First-principles data

NiIrCu2 in P4mm; r2SCAN; free-carrier plasma frequency: 5.09 eV; Fermi velocity v_F (rms): 4.93 ×10⁵ m/s; resistivity–mean free path product (ρλ): 10.5 ×10⁻¹⁶ Ω m²; smallest principal plasma frequency: 4.27 eV; maximum plasma frequency: 5.45 eV; ρ × λ (best axis): 9.10 ×10⁻¹⁶ Ω m²